First-principles data

We ran r2SCAN on K3Ag (Fm-3m) and found that its bulk modulus is 7 GPa.

We ran r2SCAN shifted to the HSE06 gap on K3CuO2 (P4_12_12) and found that its long-wavelength limit of the optical refractive index n∞ is 1.75, its high-frequency relative permittivity is 3.05, its real refractive index (589 nm) is 1.80, its optical birefringence (λ → ∞) is 0.027, its birefringence Δn at 589 nm is 0.031 and its Vd is 20.

We ran r2SCAN on HfPdAuGa (F-43m) and found that its V/N is 17.0 Å3/atom.

We ran r2SCAN+rVV10 on KRaAs (Pnma) and found that its electric field gradient Vzz at K is -0.72 ×10²¹ V/m², its ηQ(K) is 0.70, its unsigned quadrupole coupling constant (QCC) of K is 1.05 MHz, its highest nuclear quadrupole resonance frequency of potassium is 0.564 MHz, its electric field gradient Vzz at Ra is 6.63 ×10²¹ V/m² and its ηQ(Ra) is 0.39.